Calculated properties

According to r2SCAN, of the electrons alone, scheelite-type HfSiO4 (I4_1/a, tetragonal) has an index of refraction of 2.005 and an optical birefringence of 0.013.
According to r2SCAN, of the electrons alone, PbHgF4 (I4_1/amd, tetragonal) has an index of refraction of 1.844 and an optical birefringence of 0.013.
At the r2SCAN, of the electrons alone level, Sr2SiS4 (Ama2, orthorhombic) shows an index of refraction of 2.081 and an optical birefringence of 0.054.
According to r2SCAN, of the electrons alone, at long wavelengths, CsLi3(N3)4 (C2, monoclinic) has an index of refraction of 1.582 and an optical birefringence of 0.434.